Crystal & Symmetry & System & Functional & Remark & Result \\
\hline
pristine Ru(0001) & - & reaction [CH3S]* + Ru(EtCp)2 → EtCp* + [CH3S]Ru(EtCp) (Ru(EtCp)2 = bis(ethylcyclopentadienyl)ruthenium) at a full inhibitor layer of methanethiol (bound by MeSH → CH3S* + ½ H2; 6.3 per nm²), 1.57 nm² supercell, gas pressure 10 Pa & transition-state theory on rev-vdW-DF2//r²SCAN+rVV10 & not checked against measurements; from a constrained structure, not a true saddle; with estimated vibrations & log10 of the rate constant from the adsorbed state in s⁻¹ at 250 °C -28.9 \\
MoSSe monolayer stacked on a MoSe$_{2}$ monolayer in the AbA BaB configuration with its Se-Mo-S planes running upward & - & bottom-up stacking notation, uppercase anions, strained into a commensurate 1×1 cell & HSE06-D3(BJ) on r²SCAN+rVV10 geometries & not checked against measurements & electrostatic potential step Δφ across the slab (vacuum above minus below) -772.1 mV \\
Si vacancy defect near the (001) Si/Si$_{4}$O$_{5}$N$_{2}$ interface & - & 3.3 Å inside the Si as measured from interface 2, site with 4 bonds to Si, E$_{F}$ = 0 (VBM of Si), relative to elemental Si & HISS & one site in one model; probably a metastable form; not converged with the cell's size; not checked against measurements & defect formation energy E$_{f}$ for q = -1 5.02 eV \\
otherwise hydrogen-terminated Si(001) 2x1 surface with non-rebonded SB-type steps & - & reaction AsH2C(CH3)3(g) → AsHC(CH3)3* + H* (dissociative adsorption) at two neighbouring atoms of a step's edge (bare Si and bare Si), lateral cell area of 4.73 nm² & r²SCAN+rVV10 & this method missed its lab check on barriers; a spin crossing wasn't calculated & transition-state energy relative to the adsorbed state 0.13 eV; TS energy vs. separated reactants -0.96 eV; E$_{a}$,rev (from an intermediate) 1.64 eV \\
first intermediate in the aqueous cleavage of the Ge-Si bond of GeH(SiH3)F-SiH3 (a cluster model of SiGe) by F⁻ & - & 3 further explicit waters, etchant at 1 mol/L, associative path; at this point: adduct & ωB97M-V/SMD//B3LYP-D4 & - & Wiberg bond index of the Ge–Si bond to the leaving group 0.97; IAO charge on the central Ge atom 0.56 e; q$_{IAO}$(leaving Si) 0.42 e \\
gas-phase dissociative ionization e⁻ + MoPhF5 → MoPhF4 + F⁺ + 2 e⁻ & - & - & r²SCAN-D4//ωB97X-D3(BJ) & not checked against measurements & thermodynamic threshold (T = 0 K) 20.98 eV \\
amorphous indium gallium zinc oxide with an atomic ratio of In:Ga:Zn = 3:1:2 & - & O atom (bonded to 2 In, 1 Ga and 1 Zn; 2.93 Å from the defect) at an O vacancy (charge +2; the missing O was bonded to 2 In and 1 Zn; nearest metals Zn at 2.0 Å, In at 2.3 Å, In at 2.6 Å, Ga at 3.2 Å and Zn at 3.3 Å) & r2SCAN & such values missed their lab check; a learned potential made the glass; the sign means little, as η is near 1 & nuclear quadrupole coupling constant C_Q of ¹⁷O -2.42 MHz; quadrupolar asymmetry parameter η$_{Q}$ 0.98 \\
the gas-phase dissociation TiCpCl⁺ → TiCl⁺ + Cp & - & - & ωB97M-V//ωB97X-D3(BJ) & not checked against measurements; unsure, as CCSD(T) disagrees & dissociation energy at 0 K 4.70 eV \\
SiH* dissociation to H* and Si* on the Ir(111) surface & - & - & r²SCAN+rVV10//rev-vdW-DF2 & the same calculation in rev-vdW-DF2 missed its lab check; the saddle is mainly another motion than the bond's breaking & activation energy from the adsorbed reactant 0.75 eV \\
organosilicate glass (SiCOH) with CH3/Si = 2/3 (Si$_{27}$C$_{18}$O$_{45}$H$_{54}$ model) & - & one NH3 molecule, bottleneck of one cell, d(center–nearest atom) = 1.9 Å in the unperturbed host, guest–host d$_{min}$ = 2.11 Å for H···H & rev-vdW-DF2 on r²SCAN+rVV10 geometries & not checked against measurements; the glass is a bond-switching model; what the saddle joins is unconfirmed; the barrier is only a lower bound for its path; a lower path may be missing & energy barrier for permeation from the gas phase to the highest saddle point on the most favourable path through the glass 0.05 eV; migration barrier from the lowest-energy site to the highest saddle point on the most favorable path through the glass 0.38 eV \\
(11$\bar{2}$0) slab in vacuum with 5 cation layers cleaved from bulk wurtzite ZnO (space group P6_3mc) & - & bare surfaces & one-shot HSE06 on r²SCAN+rVV10 orbitals and geometries & not checked against measurements; the k-mesh can miss a band edge & two-surface average ionization energy (IE) 7.27 eV; mean of the top- and bottom-surface EAs 4.23 eV; theoretical energy gap (counting any surface states) 3.04 eV \\
amorphous-phase InGaZnO$_{4}$ & - & O atom (neighbours Ga at 1.88 Å (which has 4 O), Ga at 1.95 Å (5 O), Zn at 2.03 Å (4 O), In at 2.14 Å (5 O)), melt-quench model no. 8, without defects & r²SCAN ΔSCF & not checked against measurements; a learned potential made the glass & O 1s core-level binding energy shift relative to the O average in the defect-free film 1.08 eV \\
tetragonal (P42/nmc) HfO2 with Zr on 25% of the cation sites, with the dopants filling adjacent cation planes in turn, normal to the polar phase's c axis & - & stress-free, Hf24Zr8O64 cell & r2SCAN & - & shortest axis of the pseudocubic unit cell 5.067 angstrom; b$_{pc}$ (a$_{pc}$ ≤ b$_{pc}$ ≤ c$_{pc}$) 5.067 angstrom; largest of the three pseudocubic cell lengths 5.207 angstrom \\
gaseous NiCl2(AsH3)⁻ & - & doublet, anion of: (arsine)dichloronickel & ωB97X-D3(BJ) & - & Ni Hirshfeld charge -0.09 e; lowest net atomic charge on Cl from Hirshfeld population analysis -0.49 e; maximum Cl partial atomic charge (Hirshfeld) -0.48 e; Hirshfeld charge on the arsine ligand 0.06 e; spin population (Hirshfeld) of the nickel atom 0.91; Hirshfeld spin population on each Cl atom 0.03 \\
Al in place of one Ru atom 0.2 Å below the Ru/Si-terminated CsCl-type RuSi(110) surface & - & - & r²SCAN+rVV10 on rescaled rev-vdW-DF2 geometries & the same calculation in rev-vdW-DF2 missed its lab check on pure metals & substitution energy of Al for Ru relative to bulk Al and bulk Ru 1.05 eV; E$_{segr}$ from a like site at 4.2 Å depth to this site (negative if exothermic) -1.53 eV \\
the reaction SiFN(CH3)2* → SiN(CH3)2* + F* on Si-terminated CoSi2(111) & - & - & rev-vdW-DF2 & not checked against measurements & reaction energy with each species adsorbed separately 0.41 eV \\
the gas-phase dissociative ionization e⁻ + CoCl(CO) → CoCl + CO⁺ + 2 e⁻ & - & - & r²SCAN-D4//ωB97X-D3(BJ) & not checked against measurements & thermodynamic threshold (T = 0 K) 16.16 eV \\
the gas-phase dissociation AuMe(N2) → AuMe + N2 & - & - & CCSD(T)//ωB97X-D3(BJ) & not checked against measurements & bond dissociation energy D_0 0.56 eV \\
zinc-blende GaAs & F$\bar{4}$3m & complex of H at an interstitial site and an As-on-Ga antisite (H$_{i}$–As$_{Ga}$), global-minimum configuration found for each charge state & DD-r²SCAN & - & minimum eigenvalue of the elastic dipole tensor P(q = -1), electron chemical potential at the VBM (positive for a defect that expands the host) 6.3 eV; intermediate principal double-force moment of the defect (elastic dipole, positive = expansive), charge -1, Fermi level at the top of the valence band 6.3 eV; highest principal component of the elastic dipole tensor, P$_{max}$ (charge state -1, Fermi level at the valence band maximum, positive for expansion of the host) 7.5 eV \\
OSG network (SiCOH) of composition Si$_{32}$C$_{16}$O$_{48}$H$_{32}$ whose bridging units are 25% CH$_{2}$ & - & reaction Si-O + H2O → Si-OH + H-O of one molecule with one Si-O bond, attack on Si bonded to 3 O and 1 C, cleaving one 1.63 Å bond to O that bridges 2 Si at 138°, site chosen for low TS energy & r²SCAN on r²SCAN+rVV10 geometries & not checked against measurements; the glass is a bond-switching model & pre-reactive complex energy relative to the separated reactants (free molecule and empty glass) -0.36 eV \\
pseudomorphic niobium on gold (111) & - & - & rev-vdW-DF2 & the same calculation in r2SCAN+rVV10 missed its lab check on wetting; the program warned about an electronic state & binding energy per atom of the first monolayer relative to free atoms (positive = bound) 6.54 eV \\
rock-salt MgO with 4 Ca for Mg in 16 formula units & - & one quasi-random cell, stress-free, space group P1, pseudocubic axes a ≤ b ≤ c, single domain at 0 K and fixed strain & r²SCAN+rVV10 with PBEsol's Born charges and ε∞ & not checked against measurements; r2SCAN+rVV10 misses the rise in permittivity seen in real (Be,Mg)O films & differential permittivity along c averaged over fields from −1 to +1 MV/cm 15.6; induced polarisation along the c axis at 1 MV/cm 1.29 μC/cm2; stored energy density U under an electric field of 1 MV/cm along c 0.65 J/cm³ \\
a-In-Ga-O (cation ratio In:Ga = 3:1) & - & O atom (bonded to 3 In and 1 Ga; 3.33 Å from the defect) at an O vacancy holding one H (charge +1; as H on metal; the missing O was bonded to 3 In and 1 Ga; nearest metals In at 2.0 Å, In at 2.2 Å, In at 2.3 Å, Ga at 2.9 Å and In at 3.7 Å) & LAK on r²SCAN geometries & such values missed their lab check; a learned potential made the glass; the sign means little, as η is near 1 & nuclear quadrupole coupling constant C_Q of ¹⁷O 1.68 MHz \\
gaseous As(OEt)2 & - & name: diethoxoarsenic & binary-encounter-Bethe (BEB) theory on Hartree-Fock orbitals with an ωB97M-V threshold & not checked against measurements & electron-impact TICS at 50 eV 15.5 Å²; electron-impact TICS at 70 eV 16.7 Å²; electron-impact TICS at 100 eV 16.5 Å²; electron-impact TICS at 200 eV 13.3 Å²; electron-impact TICS at 500 eV 7.91 Å²; electron-impact TICS at 1000 eV 4.82 Å² \\